Computed values

- amorphous indium-gallium oxide (1:1 In:Ga), O atom (bonded to 3 In and 1 Ga at 2.03 to 2.32 Å), defect-free quenched configuration #8: LAK on r²SCAN geometries (remark: such values missed their lab check; a learned potential made the glass) quadrupole coupling C_Q of ¹⁷O -2.95 MHz
- amorphous Ga2O3, O atom (bonded to 3 Ga; 2.69 Å from the defect) at an O vacancy holding two H (charge 0; as two H on metals; the missing O was bonded to 3 Ga; nearest metals Ga at 1.6 Å, Ga at 2.0 Å, Ga at 2.1 Å, Ga at 3.0 Å and Ga at 3.6 Å): r2SCAN (remark: such values missed their lab check; a learned potential made the glass) quadrupole coupling C_Q of ¹⁷O 4.71 MHz, field-gradient asymmetry η 0.40
- amorphous gallium-zinc oxide (1:5 Ga:Zn), O atom (bonded to 5 Zn at 1.92 to 2.47 Å), defect-free quenched configuration #6: r²SCAN with semicore states (remark: such values missed their lab check; a learned potential made the glass; the sign means little, as η is near 1) quadrupole coupling C_Q of ¹⁷O 3.64 MHz
- amorphous In-Ga oxide (In:Ga = 1:5), O atom (bonded to 3 In and 1 Ga; 3.71 Å from the defect) at an O vacancy with one H 2.8 Å away (charge -1; as H on metal; the missing O was bonded to 3 Ga; the metals nearest to the vacant site are Ga at 1.5 Å, Ga at 1.7 Å, Ga at 2.2 Å, Ga at 3.2 Å and Ga at 3.3 Å): HSE06 on r²SCAN geometries (remark: such values missed their lab check; a learned potential made the glass; metals trap two of the electrons, and in HSE06 such forms are almost never as stable as charge +1) quadrupole coupling C_Q of ¹⁷O 3.11 MHz
- amorphous In-Ga-Zn oxide (In:Ga:Zn = 1:1:2), O atom (bonded to 2 Ga and 1 Zn; 3.51 Å from the defect) at an O vacancy (charge +2; the missing O was bonded to 1 Ga and 2 Zn; nearest metals Zn at 2.4 Å, Zn at 2.5 Å, Ga at 3.0 Å, Zn at 3.1 Å and Ga at 3.3 Å): r2SCAN (remark: such values missed their lab check; a learned potential made the glass) quadrupole coupling C_Q of ¹⁷O 4.31 MHz, field-gradient asymmetry η 0.49
- amorphous Ga-Zn oxide (Ga:Zn = 5:1), O atom (bonded to 3 Ga; 3.02 Å from the defect) at an O vacancy with one H 2.9 Å away (charge -1; as H on metal; the missing O was bonded to 3 Ga; the metals nearest to the vacant site are Ga at 1.6 Å, Ga at 1.6 Å, Ga at 2.1 Å, Ga at 3.4 Å and Ga at 3.4 Å): HSE06 on r²SCAN geometries (remark: such values missed their lab check; a learned potential made the glass; metals trap two of the electrons) quadrupole coupling C_Q of ¹⁷O 4.98 MHz
- amorphous In-Ga oxide (In:Ga = 1:2), O atom (bonded to 1 In and 2 Ga at 1.85 to 2.10 Å) (the lower in coupling of 2 such), defect-free, quenched sample 8: LAK on r²SCAN geometries (remark: such values missed their lab check; a learned potential made the glass) quadrupole coupling C_Q of ¹⁷O 4.18 MHz
- amorphous In₂O₃, O atom (bonded to 4 In; 2.90 Å from the defect) at interstitial H (charge -1; as a hydroxyl; nearest metals In at 2.5 Å, In at 2.6 Å, In at 2.8 Å, In at 2.9 Å and In at 3.0 Å): HSE06 on r²SCAN geometries (remark: such values missed their lab check; a learned potential made the glass; it may ionize in a larger cell; metals trap two of the electrons, and in HSE06 such forms are almost never as stable as charge +1; includes a lasting rearrangement of the glass; the sign means little, as η is near 1) quadrupole coupling C_Q of ¹⁷O -1.96 MHz